four-coordinate vacancy with Zr and Al neighbors in HfO2 (Δμ(O) = −2 eV) by VASP (PBEsol, Makov-Payne) => thermal trap depth (1st electron) 1.08 eV, defect relaxation energy for the first captured electron 1.15 eV, U (correlation energy) 0.240 eV
four-coordinate vacancy with Sn and Sc neighbors in ZrO2 (Δμ(O) = −2 eV) by VASP (PBEsol, Makov-Payne) => thermal trap depth (1st electron) 1.28 eV, defect relaxation energy for the first captured electron 1.38 eV, U (correlation energy) -0.605 eV